DFT results

## NbIrGa5 [P4/mmm, no. 123]
LAK results
electronic DOS in a window of about ±0.2 eV centered on the Fermi energy: 0.464 states/eV per atom